Computed values

Q: What does DFT-HSE06 give for Cu3AgO4 (Pmmm) (remark: doubtful: it includes the strain energy of another functional's geometry)?
A: The energy relative to the Fmmm order is 39.10 meV/atom.

Q: What does r2SCAN+SOC give for Cs2Ca2H2Cl3F (Cmcm)?
A: The energy relative to the Fmmm order is -1.948 meV/atom.